- francium gold selenide FrAuSe (Cmcm), neutral Au vacancy, periodic cell with 24 atoms: revPBE0 (remark: doubtful) total magnetization of the cell 0.250 Bohr magnetons, highest spin magnetic moment among all atomic sites 0.039 Bohr magnetons
- MgCdSSe (Pmc21), P substituting for S, 1 in 8: r2SCAN+D3(BJ) total magnetization of the cell 1 Bohr magnetons, highest spin magnetic moment among all atomic sites 0.451 Bohr magnetons
- cesium cadmium vanadium chloride CsCdVCl6 (P312), neutral interstitial Cl, periodic cell with 27 atoms: TASK total magnetization of the cell 5 Bohr magnetons, highest spin magnetic moment among all atomic sites 1.970 Bohr magnetons
- YK2SbS4 (P2/m), neutral interstitial Cu, periodic cell with 32 atoms: DFT-LDA (remark: doubtful) total magnetization of the cell 0.000 Bohr magnetons, highest spin magnetic moment among all atomic sites 0.000 Bohr magnetons
- Fe3SnC (Pm-3m), In substituting for Sn, 1 in 8: DFT (r2SCAN) (remark: doubtful) total magnetization of the cell 46.74 Bohr magnetons
- magnesium gallium aluminum oxide MgGaAlO4 (C2/m), substitutional Ge on the Ga site, sublattice concentration 1/6: EV93 total magnetization of the cell 0.995 Bohr magnetons, highest spin magnetic moment among all atomic sites 0.385 Bohr magnetons
- AlLuB2O6 (R-3), substitutional Cl on the O site, sublattice concentration 1/24: DFT (r2SCAN) total magnetization of the cell 1 Bohr magnetons, highest spin magnetic moment among all atomic sites 0.183 Bohr magnetons
- Sr2GeO4 (P21/m), neutral F interstitial, 28-atom cell: DFT (PBEsol) total magnetization of the cell 1 Bohr magnetons, highest spin magnetic moment among all atomic sites 0.291 Bohr magnetons
- CuSiO3 (Pmma), Li substituting for Si, 25% Li: HLE16 (remark: not the ground state) total magnetization of the cell 5.025 Bohr magnetons, highest spin magnetic moment among all atomic sites 0.910 Bohr magnetons
- Ti4AlN3 (P63/mmc), Ca substituting for Ti (3-fold site), 12.5% Ca: DFT (PBEsol) (remark: doubtful) total magnetization of the cell 0.469 Bohr magnetons, highest spin magnetic moment among all atomic sites 0.075 Bohr magnetons
- Ca2NI (P63/mmc), substitutional La on the Ca site, sublattice concentration 1/16: DFT-LDA (remark: doubtful) total magnetization of the cell 0.307 Bohr magnetons, highest spin magnetic moment among all atomic sites 0.036 Bohr magnetons
- NaAgMnTe2 (P3m1), S substituting for Te (next to 1 Ag and 3 Mn), 1 in 12: DFT-LDA (remark: not the ground state) total magnetization of the cell 30 Bohr magnetons, highest spin magnetic moment among all atomic sites 4.675 Bohr magnetons